La$_{2}$ZnVO$_{6}$ (R-3) by PBE+U → formation energy per atom -3.08 eV/atom
Ca$_{6}$SnPbO$_{2}$ (Fm-3m) by DFT (LDA) (remark: doubtful: it includes the strain energy of another functional's geometry) → formation energy per atom -1.82 eV/atom
Al3As2Sb (Imm2) by DFT (LDA) → formation energy per atom -0.38 eV/atom
Ba2HgZnO4 (P4/mmm) by optB88-vdW (remark: doubtful: it includes the strain energy of another functional's geometry) → formation energy per atom -2.20 eV/atom